Simulation summary

When rhombohedral RuAgF$_{6}$ [R-3] is calculated with DFT (LDA), the calculated band-gap energy is 0.71 eV.
Experimentally, GaInO3 (β-Ga2O3 type, C2/m) has a band gap of 3.3 eV (approximate). When rhombohedral GaInO$_{3}$ [R3m] is calculated with HSE06@PBE, the calculated band-gap energy is 1.88 eV.
We ran MN12-SX on Y4LaIn3O12 [P-1] and found that its calculated band-gap energy is 3.53 eV.
When Ga6Al2Se5S3 [P3m1] (+3% biaxial strain in the (0001) plane, other dimensions held) is calculated with rev-vdW-DF2, the calculated band-gap energy is 0.66 eV.
We ran HSE06+D3 on triclinic Bi$_{6}$Se$_{4}$S$_{2}$Te$_{3}$ [P-1] and found that its calculated band-gap energy is 1.54 eV.
When mawsonite Cu$_{6}$Fe$_{2}$SnS$_{8}$ ((001)-plane biaxial strain: -1.5%) is calculated with PBEsol+DMFT (remark: not the ground state), the calculated band-gap energy is 0.00 eV.
We ran TASK on orthorhombic ZrPtGe [Pnma] ((001)-plane biaxial strain: +0.5%) and found that its calculated band-gap energy is 0.00 eV.
When monoclinic Cu$_{2}$SO$_{3}$ [P2$_{1}$/c] ((010)-plane biaxial strain: -1.6%) is calculated with DFT (r2SCAN), the calculated band-gap energy is 1.89 eV.